DFT results

We ran r²SCAN on MgTiAg4 in Cmmm (+1.5% uniaxial strain along [100]) and found that its N(E) within ~0.2 eV of E_F is 0.456 states/eV per atom, its E_strain is 1.996 meV atom⁻¹ and its uniaxial stress (+ tensile, − compressive) is 2.319 GPa.
We ran MS1 on Sc4AsO4 in I4/m and found that its N(E) within ~0.2 eV of E_F is 0.253 states/eV per atom.
When Hf4InC2Sb in P-6m2 is calculated with TPSS (remark: doubtful: the average over energy may be far from the value at the Fermi level itself, and can even change the other way), the N(E) within ~0.2 eV of E_F is 0.334 states/eV per atom.
When Ti (titanium) in Pm-3n is calculated with rev-vdW-DF2, the N(E) within ~0.2 eV of E_F is 2.489 states/eV per atom, the spin polarization near the Fermi level is -12.21 % and the maximum local spin moment is 0.262 μ_B.